Computed values

compound  symmetry  functional  CIELAB lightness  colour parameter a*  CIE 1976 b* coordinate  chroma in the CIE L*a*b* colour space
tetragonal calcium palladium gold arsenide Ca₂Pd₃AuAs₄  P4̄m2  r2SCAN  74  6  16  18
Ir2SnSi2  I4/mmm  r2SCAN  77  2  6  7
orthorhombic intermetallic Sc₂MgNi₂  Immm  r2SCAN  77  3  3  4
BaNi3  P63/mmc  r2SCAN  78  1  5  5
tetragonal lanthanum scandium palladium germanide La₂ScPd₃Ge₄  P4̄m2  r2SCAN  74  -1  0.00  1
Sr2Ga5Ge  Cmcm  r2SCAN  80  0.00  -4  4
tetragonal La₇Bi₂SbN₂  I4/mmm  r2SCAN+rVV10  64  -4  -6  7
RuCu2Al3  P4/mmm  r2SCAN  76  7  2  7
tetragonal intermetallic Zr₂AgGa₂  P4/mbm  r2SCAN  76  2  0.00  2
tetragonal intermetallic Ni₅Pt₃  P4/mmm  r2SCAN  86  1  3  4
monoclinic strontium lanthanum arsenide SrLa₅As₆  C2/m  r2SCAN+rVV10  60  0.00  1  1
BaAuSb  P-6m2  r2SCAN+rVV10  75  -3  12  13
cubic holmium dodecaboride  Fm3̄m  r2SCAN  63  -2  -5  6
tetragonal intermetallic CuAg₂  I4/mmm  r2SCAN  93  2  10  10
hexagonal titanium tin sulfide TiSnS₂  P6₃/mmc  r2SCAN  76  -5  7  8
tetragonal barium gold tin silicide BaAu₂SnSi  P4/nmm  r2SCAN  75  -2  -1  2
rhombohedral intermetallic LaRh₆Ga₁₂  R3̄m  r2SCAN  76  0.00  2  2
tetragonal calcium hafnium platinum phosphide Ca₂HfPt₇P₃  I4̄m2  r2SCAN  75  1  3  3
cubic Laves phase ZrIr₂  -  r2SCAN  87  -4  1  4
monoclinic intermetallic La₂Pt₂Ga  C2/c  r2SCAN  78  2  10  10
hexagonal ordered Sc₂Ge₀.₅Si₀.₅C  P6̄m2  r2SCAN  78  0.00  5  5
tetragonal intermetallic La₃Ag  P4/mmm  r2SCAN  86  -1  5  5
tetragonal barium ruthenium rhodium arsenide BaRuRhAs₂  I4̄m2  r2SCAN  71  5  2  6
cubic magnesium zinc silicide MgZnSi  F4̄3m  r2SCAN  79  3  -4  5
rhombohedral intermetallic RhAu₆Zn₁₂  R3̄m  r2SCAN  87  -2  2  3
Pd6PtZn  P4/mmm  r2SCAN  86  1  6  6
cubic intermetallic LaGa  Pm3̄m  r2SCAN  84  -5  1  5
hexagonal intermetallic Ti₂Fe₃Al  P6₃/mmc  r2SCAN  80  0.00  2  2
cubic intermetallic ZrRhIrIn  F4̄3m  r2SCAN  70  9  -4  10
orthorhombic scandium zirconium selenide Sc₂ZrSe  Cmcm  r2SCAN  75  -1  2  2
Mg2Pd9Au  P4/mmm  r2SCAN  83  1  2  2
orthorhombic intermetallic YMg₂  Pnma  r2SCAN  80  0.00  1  1